DFT-r2SCAN predicts that monoclinic Ru1 Sn1 Y4 (C2/c) has a mean Bader basin volume (Y) of 21.8 Å³, a mean Bader basin volume (Ru) of 33.4 Å³ and a mean Bader basin volume (Sn) of 47.5 Å³. DFT-r2SCAN predicts that monoclinic As4 Hf1 Rh4 Zr2 (Pm) has a volume of 17 Å³ per atom.